First-principles data

At the optB88-vdW//r2SCAN+rVV10 level, the reaction [CH3O3S]* + Ru(tmm)(CO)3 → [CH3O3S]Ru(tmm)(CO)2* + CO (Ru(tmm)(CO)3 = tricarbonyl(trimethylenemethane)ruthenium) at a full inhibitor layer of methanesulfonic acid (bound by MeSO3H + OH* → CH3SO3* + H2O; 3.4 per nm²) on amorphous SiO2 with 4.1 OH per nm² (1.45 nm² cell) (remark: not checked against measurements; from a constrained structure, not a true saddle; one patch of a glass that a learned potential made; the slab has a lower form) shows an energy of the transition state with respect to the separated reactants of 1.51 eV and an activation barrier from the adsorbed state of 2.34 eV.